DFT results

When monoclinic Ca4CTeI2(010) surface (C2/m) (slab thickness = 8.3 Å) is calculated with GGA-PBE, the surface energy is 0.42 J/m2.
We ran r2SCAN+D3(BJ) on tetragonal BaLi2GeS4(100) surface (I-42m) (slab thickness = 10.0 Å) (remark: doubtful: it includes the strain energy of another functional's geometry) and found that its surface energy is 0.63 J/m2.
We ran GGA-PBE on fluorite-type CoSi2(111) surface (Fm-3m) (slab thickness = 18.6 Å) and found that its surface energy is 1.45 J/m2.
We ran GGA-PBEsol on monoclinic ordered PdGe0.5Si0.5(100) surface (P2_1) (slab thickness = 14.8 Å) and found that its surface energy is 0.83 J/m2.
When the (110) surface of Co2PtCu (Pmmm) (6.3 Å film) is calculated with GGA-PBEsol, the surface energy is 2.00 J/m2.
We ran r²SCAN on rhombohedral HgSnCO(11-20) surface (R3m) (slab thickness = 7.2 Å) (remark: doubtful: it includes the strain energy of another functional's geometry) and found that its surface energy is 1.11 J/m2.
When orthorhombic TiNbSi4(110) surface (F222) (slab thickness = 4.1 Å) is calculated with MACE-MPA-0 (machine-learned potential), the surface energy is 1.88 J/m2.
We ran GGA-PBE on monoclinic AlTaO4(100) surface (C2/m) (slab thickness = 11.6 Å) (remark: doubtful: it includes the strain energy of another functional's geometry) and found that its surface energy is 1.40 J/m2.